Computed values

Compound, Space group, System, experiment, Functional, Remark, Result
cubic ReO3, Pm-3m, "Br substituting for O, 1 in 24", -, HSE, doubtful: it includes the strain energy of another functional's geometry, substitution energy 4.24 eV
ZrTi2Fe2Cu, #107, -, -, N12, -, mean density of states in a window of roughly ±0.4 eV centred on EF 0.868 states/eV per atom
SrThCl6, #148, "(10-10) surface plane, t_film = 7.8 Å", -, GGA-PBEsol, -, theoretical min. direct gap 4.134 eV
Sc2CF2, #164, "sheet, 4-layer stack", -, HSE06+D3, -, theoretical energy gap 1.90 eV
AuAg3In8, #221, "(111) surface plane, t_film = 3.8 Å", -, r2SCAN+SOC, -, theoretical energy gap 0.00 eV
Ni2Sn2Sb, #11, -, -, HSEsol, -, theoretical energy gap 0.00 eV
LaAuS2, #57, "substitutional Cl on the S site (5-fold site), 1 out of 16", -, GGA-PBEsol, -, substitution energy 0.31 eV
ZnO, #108, -, "ZnO (P63mc): formation enthalpy = -83.17 kcal/mol (powder, 298 K, inactive, BET 0.5 m2/g)", GGA-PBEsol, -, ΔEf -1.38 eV per atom
WIr2Ga, #123, "(110) surface plane, t_film = 10.0 Å", -, r²SCAN, -, average nearest-neighbor distance 2.592 Å; z_max − z_min of the slab's atomic positions 8.863 Å; separation of the closest pair of atoms 2.487 Å
Zr7C2N5, #2, "substitutional P on the N site (site 1 of 3), 1 out of 10", -, GGA-PBEsol, -, substitution energy 2.87 eV
GeSi3C3Sn, #6, "neutral antisite Sn on the Ge sublattice, 32-atom host supercell", -, MS-PBEl, -, mean density of states in a window of roughly ±0.4 eV centred on EF 0.111 states/eV per atom
Nb6WMo5, Immm, "(001) surface, 13.6 Å film", -, r²SCAN, -, average nearest-neighbor distance 2.748 Å; z_max − z_min of the slab's atomic positions 11.30 Å; separation of the closest pair of atoms 2.725 Å
LaYCu2O2Te2, P4mm, "neutral La vacancy, 32-atom cell, from the pure elements", -, SCAN, doubtful: it includes the strain energy of another functional's geometry, ΔEf 6.88 eV
MgYAl4, #164, "substitutional Sn on the Mg site, 1 out of 6", -, r2SCAN+SOC, -, substitution energy 0.60 eV
Fe5WSi4, -, "(110) film, ≈8-Å-thick layer with the outermost Fe substituted by Cr, indices in the ordered crystal's lattice basis", -, GGA-PBEsol, doubtful, total magnetic moment per atom 0.18 Bohr magnetons per atom
LaTlSeTe, #160, "(11-20) surface plane, t_film = 8.9 Å", -, rSCAN, -, electron affinity 2.84 eV
Ni6Au2Cu2In5, #156, "substitutional Co on the Ni site (site 2 of 6), 1 out of 18", -, r²SCAN, -, lattice parameter along the a axis 4.215 Å; lattice constant c 15.72 Å; average bond length at the dopant site (11 nearest neighbors) 2.615 Å; ΔV/V (per-atom volumes) 0.358 %
Pd8As2P, #12, "(100) surface plane, t_film = 6.7 Å", -, HSE, -, theoretical energy gap 0.00 eV
ZnAs2F12, #2, "sheet, 2-layer stack", -, HSE06+D3, -, average nearest-neighbor distance 1.761 Å; distance between the outermost atomic planes 15.22 Å; mean interlayer distance 8.344 Å
double perovskite LiLa2SbO6, -, "(010) surface plane, t_film = 8.6 Å", -, r²SCAN, -, theoretical energy gap 2.88 eV
CaFe3O4, #221, -, -, GGA-PBEsol, -, mean density of states in a window of roughly ±0.4 eV centred on EF 0.726 states/eV per atom; electron spin polarization in an energy window around EF -93.65 %; Hill shear modulus 64.97 GPa; Young's modulus E in the Hill approximation 173.4 GPa; ω_max(Γ) of the simulation cell 579.9 cm^-1; maximum atom-resolved spin moment 3.539 μ_B
ZrSe2I2, #12, "sheet, 3-layer stack", -, HSE06+D3, -, cleaving energy 0.16 J/m2
V6IrAl, #200, "substitutional Ag on the Ir site, 1 out of 4", -, MS0, doubtful: it includes the strain energy of another functional's geometry, substitution energy 3.19 eV
WSnS2Te2, #8, "sheet, 1L nanosheet", -, r²SCAN, doubtful, electron work function 5.33 eV